First-principles data

| Formula | Space group | Case | Theory | Remark | Isotropic HFCC of ²⁹Si [MHz] | Silicon-29 dipolar hyperfine coupling constant (A∥ − A_iso)/2 [MHz] |
|---|---|---|---|---|---|---|
| 4H-SiC | P63mc | P on C's site next to interstitial O, 4H polytype, charge 0, spin 1/2, on the quasi-cubic site of C, about C1 symmetry, nucleus: Si with 1 O at 1.62 Å and 3 C at 1.85 to 1.89 Å, with the most spin | r2SCAN on HSE06 geometries | this charge is never the stable one; probably depends on the cell's size; sensitive to the k-mesh; the isotropic part lacks core polarization | -123 | -17.6 |